{"compound": "amorphous form of InGaZnO4", "system": "O atom (bonded to 1 Ga and 3 Zn; 2.95 Å from the defect) at an O vacancy (charge 0; the missing O was bonded to 1 In, 1 Ga and 2 Zn; nearest metals Zn at 1.5 Å, Ga at 2.0 Å, Zn at 2.3 Å, In at 2.9 Å and Ga at 3.3 Å)", "method": "HSE06 on r2SCAN geometries", "remark": "such values missed their lab check; a learned potential made the glass", "quadrupole coupling C_Q of ¹⁷O [MHz]": 2.53}